First-principles data

antifluorite Mg2Ge [Fm-3m] by PET-MAD-S 1.6 (machine-learned potential) => formation energy from the elements -0.4 eV atom⁻¹ [observed: formation enthalpy = -115.2 kJ/mol, or -0.398 eV/atom (cubic, 298 K)]
ordered Ga0.5Al0.5P0.5Sb0.5 [R3m] by SevenNet-l3i5 (machine-learned potential) (remark: without LO-TO splitting) => highest optical phonon frequency at Γ 378 cm-1
B2 AlNi [Pm-3m], under uniaxial strain of -2% in the [111] direction by PET-OMAD-S (machine-learned potential) => lowest Γ-point phonon frequency excluding acoustic modes (imaginary reported as negative) 292.6 cm-1
PtSnVSe6 [P3m1] by rev-vdW-DF2 => atomic volume 23 Å3/atom
ordered Rb0.5Li0.5GeCl3 [P4/mmm], at 3 GPa by r²SCAN => computed lowest direct bandgap 0.433 eV
ordered W0.25Mo0.75 [P2/m] by SCAN => DOS near EF (about ±0.2 eV) 0.505 states/eV per atom, average vF 7.869 10⁵ m/s
ordered Na0.5Li2.5As [P3m1] by PET-OMat-S+D3(BJ) (machine-learned potential) => Hill-averaged shear modulus GH 30.58 GPa, VRH Young's modulus 71.77 GPa, elastic constant C11 90.31 GPa, elastic constant C12 15.62 GPa, elastic constant C13 10.15 GPa, elastic constant C33 78.65 GPa
SnTiMg2O6 [R3], -1.2% (10-10) biaxial strain by GGA-PBEsol => atomic volume 11 Å3/atom
Ge3N4 [P31c] by PET-OMat-S (machine-learned potential) => atomic volume 13 Å3/atom
NbTa2N3 [P-6] by GGA-PBE => (ρλ)_c 36.77 10⁻¹⁶ Ω m²
Al2CuAg [P-6m2], -1.5% biaxial strain parallel to (0001), zero out-of-plane strain by EAM (force field) (remark: doubtful: it relaxed to a cell whose proportions differ from the given one's by over 8%) => energy difference ΔE with respect to the unstrained lattice 6.090 meV per atom, avg. in-plane stress (+ = tension) -4.283 GPa
rock-salt YBi [Fm-3m] by PET-OMat-S (machine-learned potential) (remark: without LO-TO splitting) => highest optical phonon frequency at Γ 132 cm-1
hexagonal-diamond Ge [P63/mmc], -2.25% uniaxial strain along [11-20], other dimensions held by PET-OMAD-S (machine-learned potential) => energy difference ΔE with respect to the unstrained lattice 4.837 meV per atom, applied uniaxial stress (σ > 0 for tension) -3.067 GPa
ordered Cd0.75Zn0.25Se [P1], lattice fixed to that of Cd3ZnS4 by LDA (remark: doubtful: the cells may differ in a second way, such as a distortion that only some of them made, so their differences needn't come from the stated change) => average nearest-neighbour interatomic distance 2.412 Å, mean bond length between the Se site and its 4 nearest neighbours 2.467 Å
SrLi4Se2I2 [P4/mmm] by mBJ => average electron effective mass 0.62 m₀
Sn2CGe [Pmm2] by r²SCAN (remark: without LO-TO splitting) => highest optical phonon frequency at Γ 591 cm-1